gas-phase dissociation Ga(NMe2)3⁻ → Ga(NMe2)2⁻ + NMe2; ωB97M-V//ωB97X-D3(BJ) (remark: not checked against measurements); dissociation energy at 0 K 1.56 eV